DFT results

Calculations on N-substituted SrZrO3 perovskite (2 N replacing O, 1 O vacancy, 8-f.u. cell) (most favorable arrangement found, cell and ions relaxed, space group P1, referred to pseudo-cubic axes a ≤ b ≤ c) with LDA (remark: not checked against measurements; includes local shifts around the defects) yield an average a-axis polar displacement of zirconium atoms of 0.010 Å, a polar displacement parallel to b averaged over zirconium sites of 0.006 Å and a mean polar off-centring of zirconium along the c axis of 0.017 Å.